With r2SCAN+rVV10, we obtain for a C atom (bonded to 2 O and C) of intact adsorbed acetic acid on fluorinated ZnO(10-10) surface of wurtzite, 11.9 F per nm² (0.75 nm⁻² coverage) (remark: the surface is metastable, as it has a lower form) a shortest bond length C-O of 1.27 Å, a longest bond length C-O of 1.28 Å, a bond length C-C of 1.48 Å and a height above the adsorbate-free surface's top heavy atom of 0.4 Å.